DFT results

According to PBEsol, TiN: the TiN(001) surface with 1 Al and 2 H added, structure add7cd has an energy change from the start of 1.42 eV. According to r2SCAN+rVV10, LiCaPO4 (#82) has a density of 3.00 g cm⁻³, a decomposition energy (negative if stable) of 41 meV/atom and an E_coh per atom of 5.61 eV per atom.